Simulation summary

DFT (LDA) gives trigonal Ca₂SF₂ (P-3m1, no. 164) an electron effective mass m* of 0.67 mₑ.
rVV10 predicts that perfluoronaphthalene (C₁₀F₈) (at 0.5 GPa) has an electron effective mass m* of 6.20 mₑ.
DFT-r2SCAN gives rhombohedral HgB₂GeO₆ (R-3, no. 148) an electron effective mass m* of 0.48 mₑ.
DFT-PBEsol predicts that monoclinic calcium iron chloride CaFeCl₅ (C2/c, no. 15) (remark: not the ground state; doubtful: the gap is so narrow that the bands may be inverted) has an electron effective mass m* of 1.42 mₑ.
DFT-r2SCAN predicts that orthorhombic Hg₃BeSe₂Te₂ (Cmm2, no. 35) has an electron effective mass m* of 0.05 mₑ.
GLLB-SC gives tetragonal Mg₂Pb₂SSe₃ (P4mm, no. 99) an electron effective mass m* of 0.43 mₑ.
rVV10 predicts that monoclinic C₂₄H₁₆S₂ (P2₁/c, no. 14) has an electron effective mass m* of 2.15 mₑ.
DFT-r2SCAN predicts that monoclinic cadmium hafnium zirconium nitride Cd₂HfZrN₄ (P2/m, no. 10) (on the lattice of Mg2HfZrN4) (remark: doubtful) has an electron effective mass m* of 0.91 mₑ.